Simulation summary

formula  case  theory  result
first transition state of Si-O bond breaking in the wet etching of SiO₂ by aqueous OH⁻ (cluster model Si(OH)F₂-OSiH₃)  2 further explicit waters, etchant at 1 mol/L, associative path; at this point: Si-O forms and 2 H transfers  B3LYP-D4/C-PCM  Si-O distance (bond to the leaving group) 1.630 Å; magnitude of the imaginary frequency 193 cm-1; Si-O distance (forming bond) 2.212 Å; angle between the forming bond and the bond to the leaving group 84 degrees
the first transition state in the aqueous cleavage of the Si-O bond of Si(CH2CH2CF3)(OH)2-OSiH3 (a cluster model of a low-k film or a silane's monolayer) by H3PO4  3 further explicit waters, etchant at 1 mol/L, associative path; at this point: Si-O forms and 2 H transfers  B3LYP-D4/C-PCM  Si-O distance (bond to the leaving group) 1.836 Å; magnitude of the imaginary frequency 519 cm-1; Si-O distance (forming bond) 1.920 Å; angle between the forming bond and the bond to the leaving group 173 degrees
second transition state in the aqueous cleavage of the Si-O bond of Si(CH3)2-O in the ring Si(CH3)2O(SiH2O) (a cluster model of a low-k organosilicate) by acid hydrolysis with H3O⁺  3 further explicit waters, etchant at 1 mol/L, associative path; at this point: Si-O breaks and H transfer  B3LYP-D4/C-PCM  Si-O distance (bond to the leaving group) 2.011 Å; magnitude of the imaginary frequency 485 cm-1
the second transition state in the aqueous cleavage of the Si-O bond of Si(NH2)(OH)2-OSiH3 (a cluster model of silicon oxynitride) by HO2⁻ (keeping its O-O bond)  3 further explicit waters, etchant at 1 mol/L, associative path; at this point: H transfer  B3LYP-D4/C-PCM  Si-O distance (bond to the leaving group) 1.782 Å; magnitude of the imaginary frequency 760 cm-1